Calculated properties

| Crystal | Case | Theory | Remark | Infrared intensity per cell for polarization perpendicular to the surface [km/mol] |
|---|---|---|---|---|
| amorphous SiO2 surface model (OH coverage = 4.1 nm⁻²) | band of the scissor of CH2 bonded to C and Si (one mode per cell) at the reacting site before the step O-H* + O-Si(nPr)Cl2* → (O)2Si(nPr)Cl* + HCl (earlier: Si(nPr)Cl3 binds at O-H and loses Cl as HCl), 1.5 nm² supercell | rev-vdW-DF2 | not checked against measurements; one small patch, and a learned potential made the glass | 0.1 |